Simulation summary

1. Zr3Si3N8 (R3): PET-OMat-S (machine-learned potential) atomic volume 12.0 Å^3/atom
2. HfZrCu2Ga2 (P-6m2), P-6m2 order with 50% unlike pairs: r²SCAN electronic density of states near the Fermi level (within about 0.4 eV) 0.604 states/eV per atom
3. Ta2LaKO6 (Fm-3m): r²SCAN atomic volume 13.0 Å^3/atom
4. ZnOsMnMo (F-43m): TM electronic density of states near the Fermi level (within about 0.2 eV) 0.678 states/eV per atom, average Fermi velocity 2.603 10⁵ m/s, spin polarization around the Fermi energy -78.23 %, maximum site-projected spin moment 1.162 Bohr magnetons
5. Rh10MoV (Imm2): SevenNet-0 (machine-learned potential) bulk modulus 250 GPa
6. double perovskite MoZnBa2O6: r2SCAN+rVV10 ΔEf -2.67 eV/atom
7. Ga2ZnSiO6 (P-6m2), P = 8 GPa: r2SCAN+D3(BJ) lattice parameter along the a axis 3.104 Å, unit-cell parameter c 11.71 Å, ρ_calc 5.590 g/cm^3, mean distance to the closest neighbouring atom 1.796 Å, minimum first-shell distance around Zn 1.792 Å, maximum distance from Zn to its first-shell neighbors 1.792 Å
8. GaScLi2Se2Te2 (P1): PET-OMAD-S (machine-learned potential) lowest zone-centre optic mode frequency (negative when imaginary) 34.41 cm⁻¹
9. KYbBr3 (Pm-3m), +1.5% biaxial strain in the (111) plane: PBEsol (remark: 4f levels left out) computed direct gap Eg,dir 4.058 eV
10. NiSeO3 (Pnma), -4.5% (001) biaxial strain, out-of-plane dimension fixed: r²SCAN (remark: not the ground state; doubtful) electron band mass 2.14 m₀
11. Cr3Se4 (R-3): SevenNet-0 (machine-learned potential) atomic volume 21.6 Å^3/atom
12. GaMnCu2 (Fm-3m), ferromagnetic alignment: PBEsol (remark: doubtful) net magnetization 0.82 Bohr magnetons per atom